Formula; Space group; Method; Bulk modulus [GPa]
Pd8Au2AlIn; P-1; PBEsol; 184
caesium tellurate (Cs2TeO4); I4/mmm, no. 139; MACE-MPA-0 (machine-learned potential); 32
Al2InAsP2; P3m1, no. 156; HSE06; 78
BeSnSb2; I-42d; PET-OMAD-S (machine-learned potential); 50
HgCd3S3Te; Pc, no. 7; PET-OMat-S (machine-learned potential); 47
Nb2Hf; P-6m2, no. 187; HSE06; 152
Sc2Si; I4/mcm, no. 140; PBEsol; 86
RuNbZrN3; P6322, no. 182; PBEsol; 287